Simulation summary

Calculations on a (0 0 1)-oriented Mn$_{5}$GeB$_{2}$ surface (#140) with PET-MAD, on structures that it relaxed and DFT didn't (remark: on (001), next to Mn) yield an activation energy for N$_{2}$* dissociation (ML potential energies and geometries) of 0.96 eV and a MLIP transition-state energy for N$_{2}$ dissociation on MLIP-relaxed structures of -1.18 eV.

Calculations on a (0001)-oriented Co$_{4}$Ti$_{3}$Mg surface (#166) with PET-MAD, on structures that it relaxed and DFT didn't (remark: on the Mg side of (0001), next to Co, Mg and Ti) yield an activation energy for N$_{2}$* dissociation (ML potential energies and geometries) of 0.15 eV and an E$_{ads}$(dissociated N$_{2}$, adjacent fragments, MLIP//MLIP) of -0.70 eV.